Simulation summary

Q: What does DFT (PBEsol) give for 15R-silicon carbide?
A: The a is 3.079 Å, the c is 37.77 Å, the crystallographic density D_x is 3.221 g/cc, the average distance from each atom to its closest neighbor is 1.885 Å and the min. NN distance for Si is 1.884 Å.
Experimentally, it has a = 3.079, c = 37.78 Å (15R) and a density of 3.21 g/cm³ (15R).

Q: What does PBE+D3(BJ) give for W3MoS8 (P-6m2) (+2.4% biaxial strain in the (0001) plane)?
A: The a is 3.228 Å, the c is 24.04 Å, the crystallographic density D_x is 6.918 g/cc, the average distance from each atom to its closest neighbor is 2.422 Å, the minimum first-shell distance around Mo is 2.417 Å and the maximum first-shell bond length around molybdenum is 2.417 Å.

Task: estimate the DFT (PBE) result for Cr2Nb3N5 (No. 12) (ε_biax = +2.4% in the (100) plane).
Answer: a 9.699 Å, unit cell dimension b 4.415 Å, c 6.980 Å, crystallographic density D_x 7.236 g/cc, average distance from each atom to its closest neighbor 2.107 Å and minimum first-shell distance around N 2.050 Å

Task: estimate the r2SCAN meta-GGA result for Mg2CdCaSe4 (Cm).
Answer: a 16.02 Å, unit cell dimension b 4.354 Å, c 7.509 Å, crystallographic density D_x 3.696 g/cc, average distance from each atom to its closest neighbor 2.612 Å and β (conventional cell) 117.5 °

Q: What does DFT (PBEsol) give for Al2Cu3Ni2 (No. 160) (ε_biax = -2% in the (0001) plane)?
A: The a is 2.575 Å, the c is 42.34 Å, the crystallographic density D_x is 7.417 g/cc, the average distance from each atom to its closest neighbor is 2.466 Å, the minimum first-shell distance around Al is 2.431 Å and the maximum first-shell bond length around aluminum is 2.575 Å.

Q: What does PBE+D3(BJ) give for GaIn3Se4 (No. 156)?
A: The a is 3.963 Å, the c is 16.59 Å, the crystallographic density D_x is 5.372 g/cc, the average distance from each atom to its closest neighbor is 2.616 Å, the minimum first-shell distance around In is 2.627 Å and the maximum first-shell bond length around indium is 2.789 Å.

Q: What does DFT (PBE) give for Sn2CSi (No. 160) (ε_biax = +1% in the (0001) plane)?
A: The a is 3.960 Å, the c is 19.63 Å, the crystallographic density D_x is 5.186 g/cc, the average distance from each atom to its closest neighbor is 2.180 Å, the minimum first-shell distance around Si is 1.897 Å and the maximum first-shell bond length around silicon is 1.897 Å.

Task: estimate the DFT (PBEsol) result for manganese telluride (No. 194).
Answer: a 3.988 Å, crystallographic density D_x 7.053 g/cc, average distance from each atom to its closest neighbor 2.781 Å and minimum first-shell distance around Mn 2.781 Å
When it is measured, a = 4.15, c = 6.71 Å (hexagonal) and the density is 6 g/cm³ (hexagonal, 298 K).

Q: What does r2SCAN+D3(BJ) give for yellow indium(III) iodide (ε_biax = +1.5% in the (001) plane)?
A: The a is 10.02 Å, the unit cell dimension b is 6.214 Å, the c is 12.06 Å, the crystallographic density D_x is 4.602 g/cc, the average distance from each atom to its closest neighbor is 2.719 Å and the minimum first-shell distance around In is 2.670 Å.
Measurements on unstrained InI3 (monoclinic, P21/c) find a density of 4.69 g/cm³ (298 K).

Task: estimate the PBE+U result for NiCs4O3 (No. 2).
Answer: a 7.129 Å, unit cell dimension b 7.159 Å and c 9.914 Å

Q: What does DFT (PBEsol) give for KPb2PBr2 (P-6m2) (at 2 GPa)?
A: The a is 4.072 Å, the c is 11.93 Å, the crystallographic density D_x is 6.243 g/cc, the average distance from each atom to its closest neighbor is 3.006 Å and the ⟨d⟩ from the Br site to its 6 NNs is 3.184 Å.

Q: What does DFT (PBEsol) give for SnSiGe2 (I-42d)?
A: The a is 5.823 Å, the c is 11.55 Å, the crystallographic density D_x is 4.950 g/cc, the average distance from each atom to its closest neighbor is 2.463 Å, the minimum first-shell distance around Sn is 2.634 Å and the maximum first-shell bond length around tin is 2.634 Å.